ordered Ba₀.₄Sr₀.₄Ca₀.₂O (Cm) / r2SCAN meta-GGA (remark: doubtful) / electron band mass 0.55 m0
NaAlPoTe (Ima2) / vdW-DF-C09 / electron band mass 0.26 m0
In3AlSbP3 (Pm) / HSE06 hybrid DFT / calculated VBM–CBM gap 0.57 eV
SiCl₄ (C2/c), at 3 GPa / r²SCAN+D3(BJ) / volume per atom 22.8 Å³/atom
Gd₃GaO (Pm3̄m), -3.6% uniaxial strain along [001], other dimensions held / r2SCAN meta-GGA (remark: not the ground state) / density of electronic states g(E) within roughly 0.2 eV on either side of the Fermi level 0.515 states/eV per atom / spin polarisation in the vicinity of the Fermi level 20.77 % / maximum atom-resolved spin moment 7.099 Bohr magnetons / strain-induced change in total energy 13.29 meV per atom / σ_uniaxial (tensile > 0) -6.160 GPa
YAu2Al (Fm-3m) / HSE06 hybrid DFT / E_f -0.74 eV/atom
Ba₂CaSbBr₂Cl (P4/mmm) / DFT (PBEsol) / elastic constant C13 7.61 GPa / elastic constant C33 82.45 GPa / elastic constant C44 9.57 GPa / Poisson's ratio (Hill) 0.260 / longitudinal sound velocity vl (polycrystalline) 3.520 km s⁻¹ / S-wave velocity of the polycrystalline material 2.004 km s⁻¹
IrCo₄ (I4/m) / DFT (PBEsol) (remark: without LO-TO splitting) / ω_max(Γ) 253 1/cm
ordered Ti₂Sn₀.₅Ge₀.₅AsTe₂ (I4̄2m), at 1.5 GPa / r²SCAN+D3(BJ) / calculated VBM–CBM gap 0.00 eV
MnCo₃Ga₄ (P4/mmm), +3% uniaxial strain along [001] / r2SCAN meta-GGA / cell parameter a 2.842 Å / lattice parameter c 12.04 Å / density 8.714 g/cc / mean nearest-neighbour (NN) spacing 2.488 Å / distance from gallium to the closest atom in its first coordination shell 2.462 Å / longest Ga–X distance (X = first-shell neighbor) 2.856 Å
Ti2GaN (R-3m) / TM / E_f -1.25 eV/atom
ScHf2Ir3 (P4/mmm) / HSE06 hybrid DFT / volume per atom 17.1 Å³/atom
ordered CdS₀.₅Se₀.₅ (P4̄m2) / DD-r²SCANH / calculated smallest valence-to-conduction band gap at the same k-point 1.942 eV
Ba₂AuAs (R3m) / MACE-MPA-0 (machine-learned potential) / volume per atom 38.8 Å³/atom
In4GaAsSb4 (R3m), at 3 GPa / DFT (PBEsol) / volume per atom 30.3 Å³/atom
CoAl₃ (P6₃/mmc) / PET-OMat-S (machine-learned potential) / compression modulus 124 GPa